| compound | symmetry | system | theory | volume [Å³/atom] |
|---|---|---|---|---|
| RuNiSi$_{4}$ | No. 166 | - | PBEsol | 13.9 |
| BaSrZrTiO6 | F-43m | +2% biaxial strain in the (001) plane | optB88-vdW | 13.9 |
| Ta$_{4}$NbVN$_{6}$ | No. 174 | under an applied pressure of 7.5 GPa | r2SCAN | 10.8 |
| Mg$_{2}$Zn$_{2}$SeTe$_{3}$ | No. 42 | -1% axial strain in the [100] direction | PBEsol | 28.7 |